* one S-for-Si substitution 5.1 Å deep in PtSi(011) with Si termination, axes chosen so that b < a < c: BEEF-vdW on rescaled rev-vdW-DF2 geometries (remark: the same calculation in rev-vdW-DF2 missed its lab check on pure metals) ΔE for host + H2S(g) → host with S replacing one Si + H2(g) + Si(s) 1.85 eV
* amorphous InGaZnO4 with one O atom replaced by F, where the host O had bonds of 1.83 Å to Ga and 1.93 and 1.96 Å to Zn, Fermi level at the bottom of the conduction band, with respect to 1/2 F2 and 1/2 O2: HSE06 (remark: a learned potential made the glass; not checked against measurements; one site in one model) energy required to form the defect in charge state +1 -0.86 eV
* IrAl (Pm-3m), free-standing 2.96 nm thick (110) film, 14 atomic layers: RPBE on rescaled r2SCAN geometries (remark: this method missed its lab check on elements' work functions) work function 4.91 eV
* Ru(EtCp)2 adsorbed on a free monolayer of MoS2, coverage 0.72 × 10¹⁴ cm⁻², molecular state: HSE06-D3//r2SCAN+rVV10 (remark: not checked against measurements) E_ads (negative for stable adsorption) -1.04 eV
* reaction Mo((CH3)3CNH)(NH3)* → Mo((CH3)3CNH2)(NH2)* on Mo/N-terminated β-Mo2N(001): rev-vdW-DF2 (remark: the program warned about an electronic state; further bonds break past the saddle) breaking N-H bond distance at the TS 1.29 Å, TS N···H distance (bond formation) 1.36 Å, magnitude of the TS imaginary frequency with the slab atoms held fixed 1312 cm-1, transition-state net Bader charge of the adsorbate -0.14 e, ΔE_ZPE‡ for the forward reaction -0.14 eV
* 4H-silicon carbide, defect pair of substitutional B on the Si site and a Si vacancy (B_Si–V_Si), hh configuration (hexagonal Si site + hexagonal Si site), total magnetic moment 3 μB for q = -2 and 2 μB for q = -3, metastable configuration for q = -3: r2SCAN (remark: the spin is unsure; the pair isn't bound at some charges; such values missed their lab check) PL band width W(0 K) for hole capture by the -3 state 0.37 eV
* elementary step CH2C(O)CC(C)O* + * → CHC(O)CC(C)O* + H* on Mo(321): optB88-vdW//rev-vdW-DF2 (remark: not checked against measurements) energy of reaction with all species adsorbed separately -0.60 eV
* bare ZrO2(-111) in the monoclinic phase, reaction Hf(NEtMe)4 → Hf(NEtMe)3* + NEtMe* (dissociative adsorption), periodic surface cell, 1.33 nm²: r2SCAN+rVV10 (remark: this method missed its lab check on barriers; a lower path may exist; a more strongly bound state lies off this path; crowded by its periodic images) activation energy with respect to the adsorbed reactant 0.83 eV, energetic span of the reaction path (largest rise from any state to a later one) 0.83 eV
* TiNF adsorbed on N/Ti-terminated TiN(100): RPBE//rev-vdW-DF2 (remark: the same calculation in rev-vdW-DF2 missed its lab check) formation energy taking Ti(s), HF(g), NH3(g) and H2(g) as the reference states -0.87 eV
* tetragonal (P42/nmc) HfO2 with Dy on 12.5% of the cation sites and compensating vacancies on 3.12% of the O sites, stress-free, one quasi-random Hf28Dy4O62 cell: HSE06 (remark: not checked against measurements; the tetragonal cell is distorted, and is tetragonal only on average) shortest pseudocubic lattice parameter 5.120 Å, bpc (apc ≤ bpc ≤ cpc) 5.124 Å, max(apc, bpc, cpc) 5.142 Å
* wurtzite-phase GaN (0001) layer between two grounded C-terminated TiC (111) contacts, 8 cation layers thick, rock-salt TiC strained to match the film, single domain: LDA on r2SCAN+rVV10 geometries (remark: the same calculation in r2SCAN+rVV10 missed its lab check; an interface reacted; a band edge is near the Fermi level in r2SCAN+rVV10, so carriers may spill into the film; includes any change in the interface's bonding) electron barrier change ΔΦn upon polarization switching (away from the electrode minus toward it) -1.49 eV
* amorphous Ta2O5 with 4.7 OH per nm², reaction O-H* + Hf(NMe2)4 → O-Hf(NMe2)3* + HNMe2 (Hf(NMe2)4 = tetrakis(dimethylamido)hafnium) at a full inhibitor layer of trimethoxy(propyl)silane (bound by Si(nPr)(OMe)3 + H* → SiC5H13O2* + CH4O; 1.6 per nm²), 1.27 nm² cell, gas at 10 Pa: transition-state theory on rev-vdW-DF2//r2SCAN+rVV10 (remark: not checked against measurements; one patch of a glass that a learned potential made; other bonds change too; the slab has a lower form; with estimated vibrations) log10 of the site-normalized net reaction rate in s⁻¹ at 150 °C, with competing channels neglected 3.7, log10 of the site-normalized net reaction rate in s⁻¹ at 250 °C, with competing channels neglected 1.8, log10 of the site-normalized net reaction rate in s⁻¹ at 350 °C, with competing channels neglected 0.5